Crystal & Symmetry & Case & Theory & Density of states within about 0.4 eV of the Fermi level [states/eV per atom] \\
\hline
WAl$_{4}$ & I4/m, tetragonal & Ta$_{W}$, 1 out of 5 & rSCAN & 0.428 \\
TaP$_{2}$ (tantalum diphosphide) & I4/mmm, tetragonal & B$_{i}$[0], supercell of 27 atoms & DFT-PBE & 0.379 \\